Calculated properties

CCHO* → HCO* + C* on Ru(0001) by r2SCAN+rVV10//rev-vdW-DF2 (remark: not checked against measurements) -> reaction energy relative to isolated adsorbed species, without coadsorbate interactions -0.18 eV
the reaction CH3C(O)CHCHCHCHCH* → CH2C(O)CHCHCHCHCH* + H* on Mo(110) by optB88-vdW//rev-vdW-DF2 (remark: not checked against measurements) -> reaction energy relative to isolated adsorbed species, without coadsorbate interactions -0.59 eV